| compound | space group | system | functional | result |
|---|---|---|---|---|
| B20 CoSi | P213 | -1% uniaxial strain along [001] | GFN1-xTB (tight binding) | energy relative to the unstrained cell 0.889 meV/atom; uniaxial stress, positive in tension -2.523 GPa |
| PbRu<sub>2</sub>SnO<sub>6</sub> | #123 | - | LDA | lattice constant a 3.892 Å; lattice constant c 7.728 Å; density 8.852 g/cm³; mean distance to the nearest neighbour 2.096 Å; shortest distance from Pb to its first shell of neighbours 2.752 Å; longest distance from Pb to its first shell of neighbours 2.788 Å |
| rock-salt tin antimonide | - | - | LAK | bulk modulus 44 GPa |
| TiMoN<sub>2</sub> | #9 | - | PBE | formation energy -1.0 eV/atom |